Relaxed structures from a DFT study of Os on Al's site at the 1/2⟨110⟩ 60° dislocation in Al (Fm-3m)

They can include metastable forms and reference structures, such as a clean host or a free molecule. Learned potentials proposed many of the starting structures, and made any amorphous part.

The defect in the dipole's cell (Al629Os), relaxed in PBEsol with the first 423 atoms held:
630
Lattice="43.3893 0 -0.7098 1.2841 27.7781 0.7352 0 0 8.5178" pbc="T T T"
Al 20.826 1.059 -0.305
Al 42.283 10.453 -0.291
Al 39.009 12.646 -0.262
Al 27.617 3.15 -0.191
Al 22.583 3.271 -0.233
Al 24.313 5.518 -0.17
Al 40.767 8.048 -0.192
Al 37.442 10.248 -0.186
Al 36.067 0.99 -0.058
Al 32.639 3.179 -0.118
Al 37.671 3.33 -0.068
Al 29.294 5.449 -0.14
Al 34.268 5.519 -0.109
Al 39.254 5.678 -0.104
Al 26.018 7.792 -0.125
Al 30.944 7.769 -0.119
Al 21.109 7.94 -0.125
Al 35.867 7.873 -0.133
Al 41.154 1.187 -0.003
Al 42.734 3.523 -0.03
Al 2.209 8.272 0.344
Al 3.698 10.674 0.251
Al 0.896 5.864 0.652
Al 2.873 1.386 0.794
Al 4.491 3.717 0.83
Al 44.328 24.488 0.819
Al 40.845 26.63 0.753
Al 41.233 19.77 0.943
Al 42.745 22.14 0.854
Al 8.019 1.49 0.991
Al 42.991 15.171 1.014
Al 18.273 1.177 1.109
Al 13.153 1.408 1.09
Al 9.747 3.768 1.118
Al 6.125 5.994 1.135
Al 41.42 12.756 1.096
Al 25.104 3.194 1.203
Al 20.053 3.373 1.179
Al 14.944 3.61 1.175
Al 21.814 5.596 1.242
Al 43.195 8.152 1.166
Al 39.868 10.345 1.187
Al 30.129 3.143 1.265
Al 35.153 3.246 1.332
Al 26.805 5.466 1.262
Al 31.78 5.468 1.298
Al 36.758 5.592 1.316
Al 16.768 5.804 1.251
Al 41.759 5.77 1.322
Al 11.492 6.012 1.274
Al 28.48 7.762 1.299
Al 33.406 7.808 1.298
Al 23.559 7.853 1.292
Al 18.676 8.045 1.302
Al 38.322 7.954 1.264
Al 13.914 8.303 1.338
Al 38.609 1.086 1.392
Al 40.196 3.424 1.367
Al 9.278 8.399 1.398
Al 20.391 10.314 1.353
Al 15.6 10.571 1.396
Al 17.28 12.84 1.433
Al 10.841 10.766 1.463
Al 12.485 13.056 1.479
Al 14.131 15.335 1.505
Al 9.285 15.421 1.545
Al 15.8 17.611 1.541
Al 2.543 26.828 1.519
Al 4.59 8.361 1.597
Al 6.091 10.733 1.584
Al 7.673 13.087 1.55
Al 4.438 15.35 1.617
Al 1.169 17.57 1.647
Al 6.042 17.709 1.586
Al 10.927 17.733 1.557
Al 2.744 19.945 1.594
Al 17.502 19.881 1.586
Al 12.593 20.028 1.586
Al 7.667 20.05 1.58
Al 4.342 22.299 1.57
Al 14.298 22.302 1.631
Al 9.317 22.37 1.6
Al 5.97 24.639 1.578
Al 7.621 26.969 1.622
Al 2.851 12.971 1.67
Al 16.026 24.549 1.694
Al 10.992 24.67 1.651
Al 12.698 26.944 1.728
Al 1.298 10.569 1.763
Al 17.784 26.762 1.766
Al 1.9 3.621 2.147
Al 38.295 26.529 2.14
Al 0.314 1.288 2.159
Al 3.465 5.945 2.217
Al 41.802 24.394 2.223
Al 43.389 26.731 2.198
Al 5.437 1.463 2.298
Al 43.678 19.864 2.326
Al 7.12 3.751 2.441
Al 43.83 12.869 2.449
Al 42.132 17.473 2.403
Al 20.826 1.059 2.534
Al 15.714 1.298 2.523
Al 10.59 1.477 2.476
Al 42.283 10.453 2.548
Al 40.58 15.061 2.495
Al 27.617 3.15 2.649
Al 22.583 3.271 2.606
Al 17.508 3.488 2.596
Al 12.357 3.721 2.583
Al 40.767 8.048 2.648
Al 39.009 12.646 2.577
Al 32.639 3.179 2.722
Al 29.294 5.449 2.7
Al 24.312 5.518 2.669
Al 34.268 5.519 2.73
Al 19.304 5.694 2.663
Al 39.254 5.678 2.736
Al 14.176 5.92 2.684
Al 8.78 6.023 2.666
Al 26.018 7.792 2.714
Al 30.943 7.769 2.72
Al 21.109 7.94 2.714
Al 35.867 7.873 2.706
Al 16.274 8.166 2.736
Al 37.442 10.248 2.653
Al 36.067 0.99 2.781
Al 41.154 1.187 2.837
Al 37.671 3.33 2.771
Al 42.734 3.523 2.809
Al 11.592 8.408 2.785
Al 17.988 10.436 2.791
Al 13.221 10.698 2.846
Al 19.672 12.708 2.832
Al 6.946 8.365 2.88
Al 8.466 10.761 2.934
Al 14.886 12.964 2.875
Al 10.078 13.096 2.929
Al 16.541 15.235 2.907
Al 11.711 15.399 2.942
Al 5.264 13.044 3.023
Al 6.861 15.402 2.995
Al 3.602 17.651 3.031
Al 8.484 17.739 2.988
Al 13.367 17.689 2.969
Al 5.204 20.01 3.003
Al 15.051 19.967 3.008
Al 10.131 20.057 3.002
Al 1.852 22.226 2.984
Al 6.83 22.35 3.002
Al 11.806 22.353 3.037
Al 3.457 24.572 2.968
Al 8.481 24.676 3.034
Al 5.082 26.911 2.983
Al 3.698 10.674 3.091
Al 2.017 15.271 3.087
Al 16.796 22.224 3.058
Al 18.557 24.448 3.121
Al 13.506 24.626 3.097
Al 10.161 26.978 3.105
Al 2.209 8.272 3.184
Al 20.337 26.644 3.191
Al 15.237 26.868 3.173
Al 0.896 5.864 3.491
Al 2.873 1.386 3.633
Al 40.845 26.63 3.592
Al 4.491 3.717 3.669
Al 42.745 22.14 3.694
Al 44.328 24.488 3.658
Al 8.019 1.49 3.83
Al 41.233 19.77 3.782
Al 18.273 1.177 3.948
Al 13.153 1.408 3.929
Al 41.42 12.756 3.935
Al 42.991 15.171 3.853
Al 25.104 3.194 4.042
Al 20.053 3.373 4.018
Al 14.944 3.61 4.014
Al 9.747 3.768 3.958
Al 6.125 5.994 3.974
Al 43.195 8.152 4.005
Al 39.868 10.345 4.027
Al 30.129 3.143 4.105
Al 26.805 5.466 4.102
Al 31.78 5.468 4.137
Al 21.814 5.596 4.082
Al 16.768 5.804 4.09
Al 11.492 6.012 4.114
Al 28.48 7.762 4.138
Al 33.406 7.808 4.137
Al 23.559 7.853 4.131
Al 18.676 8.045 4.142
Al 38.322 7.954 4.104
Al 38.609 1.086 4.231
Al 35.153 3.246 4.171
Al 40.196 3.424 4.206
Al 36.758 5.592 4.155
Al 41.759 5.77 4.161
Al 13.914 8.303 4.177
Al 9.278 8.399 4.238
Al 20.391 10.314 4.192
Al 15.6 10.571 4.235
Al 10.841 10.766 4.302
Al 17.28 12.84 4.272
Al 12.485 13.056 4.318
Al 14.131 15.335 4.344
Al 4.59 8.361 4.436
Al 6.091 10.733 4.423
Al 7.673 13.087 4.389
Al 9.285 15.421 4.384
Al 15.8 17.611 4.38
Al 6.042 17.709 4.425
Al 10.927 17.733 4.397
Al 2.744 19.945 4.433
Al 17.502 19.881 4.426
Al 12.593 20.028 4.425
Al 7.667 20.05 4.419
Al 4.342 22.299 4.409
Al 9.317 22.37 4.44
Al 5.97 24.639 4.417
Al 2.543 26.828 4.358
Al 2.851 12.971 4.509
Al 4.438 15.35 4.456
Al 1.169 17.57 4.487
Al 14.298 22.302 4.47
Al 16.026 24.549 4.533
Al 10.992 24.67 4.49
Al 7.621 26.969 4.461
Al 1.298 10.569 4.602
Al 17.784 26.762 4.605
Al 12.698 26.944 4.567
Al 0.314 1.288 4.998
Al 1.9 3.621 4.986
Al 38.295 26.529 4.98
Al 43.389 26.731 5.037
Al 5.437 1.463 5.137
Al 3.465 5.945 5.056
Al 41.802 24.394 5.062
Al 42.132 17.473 5.243
Al 43.678 19.864 5.165
Al 10.59 1.477 5.316
Al 7.12 3.751 5.281
Al 43.83 12.869 5.289
Al 40.58 15.061 5.334
Al 20.826 1.059 5.374
Al 15.714 1.298 5.362
Al 22.583 3.271 5.445
Al 17.508 3.488 5.436
Al 12.357 3.721 5.422
Al 42.283 10.453 5.387
Al 39.009 12.646 5.417
Al 27.617 3.15 5.488
Al 29.294 5.449 5.539
Al 24.312 5.518 5.508
Al 19.304 5.694 5.502
Al 14.176 5.92 5.523
Al 8.78 6.023 5.506
Al 35.867 7.873 5.545
Al 40.767 8.048 5.487
Al 37.442 10.248 5.493
Al 36.067 0.99 5.62
Al 32.639 3.179 5.561
Al 37.671 3.33 5.61
Al 42.734 3.523 5.648
Al 34.268 5.519 5.57
Al 39.254 5.678 5.575
Al 26.018 7.792 5.553
Al 30.944 7.769 5.56
Al 21.109 7.94 5.553
Al 16.274 8.166 5.576
Al 11.592 8.408 5.624
Al 17.988 10.436 5.63
Al 41.154 1.187 5.676
Al 6.946 8.365 5.72
Al 13.221 10.698 5.685
Al 19.672 12.708 5.671
Al 14.886 12.964 5.714
Al 16.541 15.235 5.746
Al 8.466 10.761 5.773
Al 10.078 13.096 5.768
Al 6.861 15.402 5.835
Al 11.711 15.399 5.781
Al 8.484 17.739 5.827
Al 13.367 17.689 5.809
Al 5.204 20.01 5.842
Al 15.051 19.967 5.847
Al 10.131 20.057 5.841
Al 1.852 22.226 5.823
Al 6.83 22.35 5.841
Al 3.457 24.572 5.807
Al 5.082 26.911 5.823
Al 3.698 10.674 5.93
Al 5.264 13.044 5.863
Al 2.017 15.271 5.926
Al 3.602 17.651 5.871
Al 16.796 22.224 5.897
Al 11.806 22.353 5.877
Al 13.506 24.626 5.936
Al 8.481 24.676 5.873
Al 10.161 26.978 5.945
Al 2.209 8.272 6.023
Al 18.557 24.448 5.96
Al 20.337 26.644 6.031
Al 15.237 26.868 6.012
Al 0.896 5.864 6.33
Al 40.845 26.63 6.432
Al 2.873 1.386 6.472
Al 4.491 3.717 6.508
Al 42.745 22.14 6.533
Al 44.328 24.488 6.497
Al 41.233 19.77 6.622
Al 8.019 1.49 6.669
Al 42.991 15.171 6.692
Al 18.273 1.177 6.787
Al 13.153 1.408 6.769
Al 9.747 3.768 6.797
Al 6.125 5.994 6.814
Al 43.195 8.152 6.845
Al 41.42 12.756 6.775
Al 30.129 3.143 6.944
Al 25.104 3.194 6.882
Al 20.053 3.373 6.858
Al 14.944 3.61 6.853
Al 26.805 5.466 6.941
Al 21.814 5.596 6.921
Al 16.768 5.804 6.929
Al 38.322 7.954 6.943
Al 39.868 10.345 6.866
Al 35.153 3.246 7.01
Al 40.196 3.424 7.046
Al 31.78 5.468 6.976
Al 36.758 5.592 6.995
Al 41.759 5.77 7
Al 11.493 6.012 6.953
Al 28.48 7.762 6.977
Al 33.406 7.808 6.976
Al 23.559 7.853 6.971
Al 18.676 8.045 6.981
Al 13.914 8.303 7.016
Al 20.391 10.314 7.032
Al 38.609 1.086 7.071
Al 9.278 8.399 7.077
Al 15.6 10.571 7.074
Al 10.841 10.766 7.142
Al 17.28 12.84 7.112
Al 7.673 13.087 7.228
Al 12.485 13.056 7.157
Al 14.131 15.335 7.183
Al 9.285 15.421 7.223
Al 15.8 17.611 7.219
Al 10.927 17.733 7.236
Al 4.342 22.299 7.248
Al 2.543 26.828 7.197
Al 4.59 8.361 7.275
Al 6.091 10.733 7.262
Al 2.851 12.971 7.348
Al 4.438 15.35 7.295
Al 1.169 17.57 7.326
Al 6.042 17.709 7.265
Al 2.744 19.945 7.273
Al 17.502 19.881 7.265
Al 12.593 20.028 7.264
Al 7.667 20.05 7.258
Al 14.298 22.302 7.31
Al 9.317 22.37 7.279
Al 5.97 24.639 7.256
Al 10.992 24.67 7.33
Al 7.621 26.969 7.301
Al 1.298 10.569 7.442
Al 16.026 24.549 7.372
Al 17.784 26.762 7.445
Al 12.698 26.944 7.406
Al 0.314 1.288 7.838
Al 1.9 3.621 7.826
Al 38.295 26.529 7.819
Al 3.465 5.945 7.895
Al 41.802 24.394 7.901
Al 43.389 26.731 7.876
Al 5.437 1.463 7.977
Al 43.678 19.864 8.005
Al 7.12 3.751 8.12
Al 43.83 12.869 8.128
Al 42.132 17.473 8.082
Al 15.714 1.298 8.202
Al 10.59 1.477 8.155
Al 40.58 15.061 8.174
Al 17.508 3.488 8.275
Al 12.357 3.721 8.262
Al 19.304 5.694 8.341
Al 8.78 6.023 8.345
Al 14.176 5.92 8.362
Al 16.274 8.166 8.415
Al 11.592 8.408 8.464
Al 17.988 10.436 8.47
Al 13.221 10.698 8.524
Al 19.672 12.708 8.511
Al 6.946 8.365 8.559
Al 8.466 10.761 8.613
Al 14.886 12.964 8.553
Al 10.078 13.096 8.607
Al 16.541 15.235 8.586
Al 11.711 15.399 8.621
Al 13.367 17.689 8.648
Al 3.457 24.572 8.647
Al 5.264 13.044 8.702
Al 6.861 15.402 8.674
Al 3.602 17.651 8.71
Al 8.484 17.739 8.667
Al 5.204 20.01 8.681
Al 15.051 19.967 8.687
Al 10.131 20.057 8.68
Al 1.852 22.226 8.663
Al 16.796 22.224 8.737
Al 6.83 22.35 8.681
Al 11.806 22.353 8.716
Al 8.481 24.676 8.713
Al 5.082 26.911 8.662
Al 2.017 15.271 8.766
Al 18.557 24.448 8.8
Al 13.506 24.626 8.776
Al 10.161 26.978 8.784
Al 20.337 26.644 8.87
Al 15.237 26.868 8.852
Al 25.915 0.874 -0.27
Al 30.973 0.825 -0.162
Al 34.18 12.458 -0.153
Al 27.686 10.089 -0.097
Al 32.571 10.1 -0.124
Al 22.813 10.22 -0.079
Al 29.331 12.42 -0.082
Al 30.965 14.737 -0.085
Al 24.49 12.512 -0.042
Al 26.147 14.794 -0.016
Al 26.82 21.878 0.187
Al 32.553 21.841 0.268
Al 28.774 23.956 0.32
Al 23.606 24.25 0.282
Al 30.55 26.27 0.447
Al 25.434 26.438 0.358
Al 34.113 24.094 0.657
Al 35.725 26.432 0.674
Al 37.706 21.957 0.82
Al 39.257 24.295 0.783
Al 39.722 17.367 1.044
Al 23.372 0.964 1.123
Al 38.181 14.948 1.144
Al 36.403 19.55 1.122
Al 28.447 0.831 1.186
Al 36.598 12.54 1.215
Al 34.954 17.122 1.216
Al 33.508 0.894 1.319
Al 25.246 10.143 1.331
Al 30.124 10.077 1.31
Al 35.009 10.164 1.27
Al 31.754 12.405 1.304
Al 33.38 14.749 1.28
Al 30.195 17.061 1.337
Al 26.912 12.433 1.357
Al 22.078 12.606 1.394
Al 28.556 14.765 1.367
Al 23.746 14.898 1.427
Al 27.198 19.483 1.448
Al 31.681 19.467 1.35
Al 18.947 15.116 1.47
Al 25.46 17.194 1.457
Al 20.647 17.394 1.509
Al 29.571 21.597 1.501
Al 22.388 19.668 1.561
Al 24.307 21.94 1.63
Al 19.289 22.121 1.639
Al 26.172 24.143 1.717
Al 21.079 24.338 1.704
Al 31.368 23.966 1.778
Al 28.005 26.326 1.811
Al 22.879 26.54 1.776
Al 33.119 26.307 2.003
Al 35.121 21.86 2.124
Al 36.687 24.193 2.162
Al 40.242 22.051 2.271
Al 38.808 19.669 2.427
Al 37.325 17.251 2.547
Al 25.918 0.873 2.569
Al 35.777 14.836 2.633
Al 30.977 0.829 2.677
Al 27.682 10.087 2.745
Al 32.568 10.106 2.715
Al 34.175 12.46 2.689
Al 30.962 14.71 2.745
Al 32.528 17.084 2.706
Al 34.015 19.441 2.698
Al 22.812 10.218 2.76
Al 29.33 12.395 2.751
Al 24.486 12.501 2.794
Al 26.136 14.775 2.821
Al 29.42 19.263 2.815
Al 21.346 14.998 2.871
Al 27.784 17.024 2.861
Al 23.048 17.286 2.906
Al 18.231 17.51 2.949
Al 24.797 19.573 2.954
Al 19.956 19.774 2.998
Al 26.968 21.811 3.001
Al 32.373 21.766 3.076
Al 21.797 22.018 3.053
Al 23.622 24.238 3.123
Al 28.795 23.998 3.163
Al 25.439 26.437 3.203
Al 30.556 26.293 3.284
Al 34.061 24.055 3.491
Al 35.707 26.417 3.514
Al 39.257 24.297 3.623
Al 37.706 21.957 3.657
Al 39.725 17.366 3.885
Al 28.447 0.826 4.027
Al 23.37 0.967 3.961
Al 38.178 14.947 3.98
Al 34.921 17.136 4.048
Al 36.398 19.547 3.959
Al 35.009 10.163 4.109
Al 31.755 12.412 4.145
Al 36.598 12.541 4.053
Al 33.363 14.774 4.116
Al 33.512 0.892 4.158
Al 25.243 10.137 4.171
Al 30.126 10.082 4.153
Al 26.905 12.426 4.198
Al 22.076 12.601 4.234
Al 28.551 14.703 4.216
Al 30.169 17.02 4.22
Al 23.743 14.889 4.27
Al 18.95 15.118 4.31
Al 25.42 17.168 4.3
Al 27.157 19.427 4.337
Al 31.661 19.421 4.261
Al 20.651 17.397 4.352
Al 22.396 19.67 4.402
Al 29.651 21.651 4.395
Al 24.35 21.927 4.458
Al 19.288 22.122 4.478
Al 26.201 24.124 4.543
Al 21.082 24.336 4.543
Al 31.376 23.985 4.618
Al 22.882 26.54 4.613
Al 28.007 26.322 4.656
Al 33.125 26.303 4.843
Al 35.125 21.862 4.964
Al 36.685 24.195 5.001
Al 40.239 22.049 5.11
Al 38.807 19.665 5.265
Al 25.917 0.872 5.411
Al 37.323 17.247 5.376
Al 30.977 0.827 5.516
Al 34.177 12.459 5.521
Al 35.773 14.837 5.47
Al 34.02 19.444 5.538
Al 27.683 10.086 5.583
Al 32.567 10.104 5.555
Al 22.812 10.218 5.6
Al 29.33 12.39 5.601
Al 24.485 12.503 5.639
Al 30.964 14.707 5.595
Al 32.52 17.089 5.583
Al 26.137 14.774 5.666
Al 21.347 14.999 5.711
Al 27.789 17.026 5.664
Al 23.052 17.289 5.755
Al 18.229 17.51 5.789
Al 29.403 19.3 5.783
Al 24.799 19.576 5.811
Al 19.957 19.774 5.837
Al 26.941 21.821 5.847
Al 32.364 21.772 5.924
Al 21.8 22.018 5.886
Al 28.796 23.98 6.006
Al 23.617 24.244 5.956
Al 25.438 26.44 6.033
Al 30.558 26.282 6.13
Al 34.047 24.039 6.34
Al 35.705 26.414 6.351
Al 37.716 21.955 6.49
Al 39.262 24.296 6.462
Al 39.721 17.367 6.722
Al 23.372 0.964 6.801
Al 38.18 14.948 6.82
Al 36.408 19.542 6.793
Al 28.448 0.827 6.868
Al 35.01 10.162 6.947
Al 36.598 12.54 6.893
Al 34.946 17.126 6.881
Al 33.505 0.889 6.996
Al 25.247 10.142 7.011
Al 30.124 10.075 6.994
Al 26.913 12.43 7.04
Al 31.754 12.401 6.989
Al 33.377 14.749 6.954
Al 22.079 12.606 7.074
Al 28.558 14.758 7.061
Al 23.748 14.899 7.111
Al 18.947 15.116 7.148
Al 30.187 17.069 7.102
Al 25.465 17.195 7.141
Al 20.648 17.395 7.194
Al 27.186 19.512 7.239
Al 31.672 19.463 7.161
Al 22.391 19.669 7.243
Al 29.567 21.606 7.298
Al 24.304 21.945 7.293
Al 19.29 22.121 7.317
Al 26.167 24.152 7.373
Al 21.078 24.339 7.381
Al 31.345 23.943 7.468
Al 28.012 26.315 7.496
Al 22.877 26.543 7.452
Al 33.114 26.298 7.677
Al 35.189 21.861 7.798
Al 36.696 24.202 7.837
Al 40.24 22.051 7.951
Al 38.809 19.669 8.104
Al 37.326 17.247 8.221
Al 35.786 14.832 8.311
Al 32.602 17.029 8.394
Al 34.039 19.43 8.374
Al 21.348 15.003 8.549
Al 27.83 17.131 8.523
Os 29.448 19.247 8.544
Al 23.069 17.294 8.589
Al 18.227 17.509 8.627
Al 24.806 19.593 8.642
Al 19.952 19.774 8.677
Al 21.793 22.022 8.73
